the gas-phase dissociative ionization e⁻ + Sc(NH2)(NEtMe)2 → Sc(NH2)(NEtMe) + NEtMe⁺ (rearranged) + 2 e⁻
functional: ωB97M-V//ωB97X-D3(BJ)
remark: not checked against measurements
thermochemical threshold energy at 0 K: 8.92 eV

adsorbate-free Y2O3(111) in the bixbyite structure, C atom (in C5HF6O2; bonded to H and 2 C) of reacted hexafluoroacetylacetone (enol) (split into C5HF6O2 (on Y) and H (on O)), coverage 0.52 × 10¹⁴ cm⁻²
functional: r2SCAN ΔSCF on r2SCAN+rVV10 geometries
remark: not checked against measurements; other products may be lower; less sure, as electrons probably drifted into a level that the hole pulls down
core-level C 1s binding-energy shift (relative to C bonded to H and 2 C in gaseous Hhfac): -1.42 eV
final-state (screening) part of the C 1s shift (relative to C bonded to H and 2 C in gaseous Hhfac): -1.30 eV

tantalum(III) nitride (TaN) in P-6m2, vacancy-assisted Ca migration, Ta-site substitutional–vacancy pair, vacancy also on the Ta site
functional: r2SCAN meta-GGA
remark: not checked against measurements; a structure wasn't relaxed in its final electronic state; activation energies built on it missed their lab check
migration barrier (within the (001) plane): 3.99 eV
upper bound on the migration barrier (in all three dimensions): 4.42 eV
top of the highest hop in which the guest moves (above the lowest guest-vacancy pair): 1.10 eV

surface reaction Ni(tmeda)Cl2(a) + AlH2(a) → Ni(tmeda)Cl(a) + AlH2Cl(a) on a slab of Al-terminated NiAl(100), tmeda: tetramethylethylenediamine
functional: harmonic transition-state theory on r2SCAN+rVV10//rev-vdW-DF2
remark: the same calculation in rev-vdW-DF2 missed its lab check on barriers; the barrier may be too low, as DFT didn't follow the whole path; the barrier may be far too high, as the path may not begin at the reactant's lowest pose
log10 of the forward rate constant in s⁻¹ (200 °C, per site at unit coverages): 3.4
log10 of the forward rate constant in s⁻¹ (300 °C, per site at unit coverages): 5.2
log10 of the forward rate constant in s⁻¹ (400 °C, per site at unit coverages): 6.5
log10 of the backward rate constant in s⁻¹ (300 °C, per site at unit coverages): 4.4

a shorted capacitor of tetragonal (P4mm) PbZr0.5Ti0.5O3 (001) between Au(001) electrodes, 16 cation planes thick, ending in (Zr,Ti)O2 below and PbO above, ordered alloy, fcc Au strained to fit the film, abrupt single-domain model, polarized away from the top interface
functional: RPBE on r2SCAN+rVV10 geometries
remark: the same calculation in HSE06 missed its lab check; sensitive to the k-mesh
electron barrier (interface that the polarization points away from): 2.13 eV
electron barrier (interface that the polarization points toward): 0.57 eV
hole barrier (interface that the polarization points away from): 0.38 eV
hole barrier (interface that the polarization points toward): 1.94 eV

bare NiSi(010), in the setting Pnma, whose b is the shortest axis, surface Ni atom (bonded to H and 4 Si, and to B of the adsorbate; 0.2 Å above the adsorbate-free surface's top heavy atom) beside intact adsorbed BH3, coverage 0.89 per nm²
functional: r2SCAN ΔSCF on r2SCAN+rVV10 geometries
remark: its lab check passed, but had no case like this; the thin slab distorts; the surface is metastable, as it has a lower form; its calibration, in a metal, may not carry over
core-level Ni 2p3/2 binding energy (from the Fermi level, calibrated to one measured line): 853.09 eV

trimolybdenum silicide (Mo3Si) in Pm-3n, B at a vacancy trap on the Mo sublattice, boron with 2 Si and 6 Mo in its coordination shell
functional: r2SCAN meta-GGA
remark: not checked against measurements
binding energy of interstitial B to the vacancy (positive if they attract, without zero-point energy): 3.33 eV
binding energy of interstitial B to the vacancy (positive if they attract, with zero-point energy): 3.37 eV

gas-phase oxidative-addition pathway from Pt(CH2CHCH2)2 + H2O to PtH(CH2CHCH2)2(OH)
functional: transition-state theory with Eckart tunneling on PW6B95-D3(BJ)//ωB97X-D3(BJ)
remark: the same calculation in ωB97M-V missed its lab check on rates; part of the path wasn't followed, so the barrier may be higher; may be far slower at low pressure
log10 of the rate constant in cm³ molecule⁻¹ s⁻¹ (100 °C, high-pressure limit): -40.7
log10 of the rate constant in cm³ molecule⁻¹ s⁻¹ (200 °C, high-pressure limit): -34.8
log10 of the rate constant in cm³ molecule⁻¹ s⁻¹ (300 °C, high-pressure limit): -30.8
log10 of the rate constant in cm³ molecule⁻¹ s⁻¹ (400 °C, high-pressure limit): -28.1